Calculated properties

r2SCAN run on AgAu2Zn (110) surface (P4/mmm, No. 123), thickness t = 8.3 Å finished: average distance from each atom to its closest neighbor = 2.690 angstrom, distance between the top and bottom atomic planes of the slab = 6.724 angstrom, shortest interatomic contact = 2.623 angstrom
HSE06 run on V2MoWO10 (P-4) (remark: doubtful) finished: largest atomic spin magnetic moment = 0.988 μ_B
LDA run on Pd2Sn3Y3 (P-62m, No. 189) finished: N(E) within ~0.2 eV of E_F = 0.536 states/eV per atom
TASK run on MgO4Os, (010)-oriented slab, thickness ≈ 13 Å, indexed as {110} in the underlying tetragonal cell, Se substituted for the outermost O finished: N(E) within ~0.2 eV of E_F = 0.267 states/eV per atom, spin polarization near E_F = 51.59 %